DFT results

When HfZrSi$_2$As$_2$ in P4mm (in the unit cell of HfZrGe$_2$As$_2$) is calculated with r2SCAN, the mean distance to the nearest neighbour is 2.707 Å and the mean distance from the Si site to its 8 nearest neighbours is 2.731 Å.
We ran r2SCAN on In$_5$Ga$_2$SbN$_8$ in P3m1 (in the unit cell of In$_5$Ga$_2$AlN$_8$) and found that its mean distance to the nearest neighbour is 2.042 Å and its mean distance from the Sb site to its 4 nearest neighbours is 2.222 Å.